Cu3Au-type Ir3V, substitutional As on the Ir site (As_Ir), 1 of 24 replaced; SG4; density of states within about 0.4 eV of the Fermi energy: 0.761 states/eV per atom
tetragonal Pt14CoV (P4/mmm, no. 123), neutral Pt vacancy defect (Va_Pt) (site 4 of 5), 32-atom cell, μ_i = μ_i(pure element); r2SCAN; formation enthalpy: 1.30 eV
monoclinic WTaSi4 (C2/m, no. 12), neutral B in an interstitial position (B_i), supercell of 36 atoms; LDA; density of states within about 0.4 eV of the Fermi energy: 0.212 states/eV per atom
rhombohedral Ga3In5NAs7 (R3, no. 146); LDA (remark: doubtful: it includes the strain energy of another functional's geometry); E_form: -0.09 eV atom⁻¹
In5AlAs6 (P-1), neutral As-on-Al antisite, 48-atom cell, from the pure elements; r²SCAN+rVV10; formation enthalpy: 0.82 eV
trigonal Al2Mg2Se5 (P-3m1, no. 164), substitutional In on the Al site (InAl), 1 of 8 replaced; r²SCAN+D3(BJ); calculated largest eigenvalue gap in the neighborhood of the Fermi level: 1.570 eV; calculated HOMO-LUMO energy gap ΔE_HL: 1.570 eV
Co4Pt3Ni (Immm); PBEsol; a-axis length: 3.603 angstrom; b-axis length: 3.727 angstrom; c lattice constant: 14.69 angstrom; crystallographic density D_x: 14.81 g/cm^3; mean nearest-neighbor separation: 2.522 angstrom; shortest interatomic distance: 2.484 angstrom
monoclinic GaIn5As3Sb3 (Cm, no. 8), neutral In vacancy defect (VIn) (site 4 of 5), supercell of 36 atoms; PBEsol; calculated HOMO-LUMO energy gap ΔE_HL: 0.000 eV
BaMg2S3 (Immm), (010) surface, 7.7 Å film; MACE-MPA-0 (machine-learned potential); E_surf: 0.43 J m⁻²
monoclinic Pd3Te3Se (Cm, no. 8); SG4 (remark: doubtful: it includes the strain energy of another functional's geometry); E_form: -0.35 eV atom⁻¹
V4Mo5 (I4/mmm), (100) surface, 9.1 Å film; SCAN+rVV10; density of states within about 0.2 eV of the Fermi energy: 1.282 states/eV per atom
tetragonal RuTi3 (P4/mmm, no. 123), (1 1 0) slab, film thickness 4.3 Å; r²SCAN+SOC; electron work function: 4.12 eV
orthorhombic Pd5Mn (Amm2, no. 38), neutral Pd vacancy defect (VPd) (site 1 of 3), 36-atom host supercell, Pd-rich regime; r2SCAN (remark: doubtful: it includes the strain energy of another functional's geometry); formation enthalpy: 0.84 eV
chalcopyrite copper aluminium disulphide (I-42d, no. 122), substitutional Ag on the Al site (AgAl), 1 of 10 replaced; HSE06; calculated largest eigenvalue gap in the neighborhood of the Fermi level: 2.857 eV; calculated HOMO-LUMO energy gap ΔE_HL: 0.000 eV [experiment: undoped CuAlS2 (chalcopyrite, I-42d): band gap 3.5 eV (298 K)]
orthorhombic ordered Ga0.5Al0.5P0.25As0.75 (Pmm2, no. 25), neutral Ga vacancy defect (VGa) (next to 2 As and 2 P), supercell of 32 atoms; HSE06 (remark: doubtful); net spin magnetisation per cell: 1 μ_B
6H-Ta2Ba4O9 (P6_3/m, no. 176), substitutional Ge on the O site (GeO) (5-fold site), 1 of 18 replaced; LDA; calculated largest eigenvalue gap in the neighborhood of the Fermi level: 1.847 eV; calculated HOMO-LUMO energy gap ΔE_HL: 0.619 eV
monoclinic CoCaF5 (C2/c, no. 15), substitutional Sr on the Ca site (SrCa), 1 of 4 replaced; PBEsol (remark: not the ground state); net spin magnetisation per cell: 16 μ_B; largest local magnetic moment (spin contribution): 3.048 μ_B
tetragonal PdPt14W (P4/mmm, no. 123), neutral Pd on the Pt site (PdPt) (site 3 of 5), supercell of 32 atoms; r2SCAN; average outward breathing displacement of the defect's nearest neighbours: -0.001 angstrom; maximum host-atom displacement: 0.006 angstrom
triclinic SnPbSe2 (P-1, no. 2), substitutional Bi on the Se site (BiSe) (next to 2 Pb and 4 Sn), 1 of 12 replaced; WC (remark: doubtful: it includes the strain energy of another functional's geometry); ΔE_sub: 1.71 eV
monoclinic Au8CuTi (C2/m, no. 12); SG4 (remark: doubtful: it includes the strain energy of another functional's geometry); E_form: -0.15 eV atom⁻¹
monoclinic CoY3Te (P2_1/m, no. 11); LDA; density of states within about 0.2 eV of the Fermi energy: 0.758 states/eV per atom
tetragonal BiZrY (I4/mmm, no. 139); optB86b-vdW; density of states within about 0.2 eV of the Fermi energy: 1.004 states/eV per atom
monoclinic ordered PtSSe0.25Te0.75 (Cm, no. 8), substitutional As on the S site (AsS) (site 1 of 3), 1 of 12 replaced; PBEsol; a-axis length: 10.05 angstrom; b-axis length: 7.569 angstrom; c lattice constant: 8.224 angstrom; ⟨d_NN⟩ (dopant site, 3-fold coordination): 2.529 angstrom; change in average atomic volume: -0.713 %
trigonal Cu2IrMg3 (P-3m1, no. 164), substitutional Fe on the Cu site (FeCu) (site 3 of 3), 1 of 12 replaced; LDA (remark: doubtful); density of states within about 0.4 eV of the Fermi energy: 0.423 states/eV per atom
cubic Ir7W (Fm-3m, no. 225), neutral Ir vacancy defect (VIr) (next to 10 Ir and 2 W), 32-atom host supercell, Ir-rich regime; PBEsol (remark: doubtful); formation enthalpy: 2.67 eV
ZrPd6Au2 (C2/m), (100) surface, 8.4 Å film; HISS; density of states within about 0.2 eV of the Fermi energy: 0.210 states/eV per atom
tetragonal CuCsF3 (P4/mbm, no. 127); PBEsol; magnetic moment: 0.04 μ_B/atom
Sb2SSeI2 (Pm); HSE06+D3(BJ); calculated largest eigenvalue gap in the neighborhood of the Fermi level: 1.406 eV; calculated HOMO-LUMO energy gap ΔE_HL: 1.406 eV
trigonal AlY3Mg2 (P-3m1, no. 164), substitutional Cd on the Mg site (CdMg), 1 of 12 replaced; r²SCAN+D3(BJ)-ATM; ΔE_sub: -0.57 eV
tetragonal CuAg4La5 (P4/mmm, no. 123), (1 0 1) slab, film thickness 7.2 Å; PBEsol; density of states within about 0.2 eV of the Fermi energy: 1.306 states/eV per atom
trigonal ordered SnS0.75Se0.5Te0.75 (P3m1, no. 156); r²SCAN+D3(BJ); density of states within about 0.4 eV of the Fermi energy: 0.224 states/eV per atom
tetragonal ordered Rb0.5K0.5MgBi (P4mm, no. 99); HSE06; calculated largest eigenvalue gap in the neighborhood of the Fermi level: 0.920 eV; calculated HOMO-LUMO energy gap ΔE_HL: 0.920 eV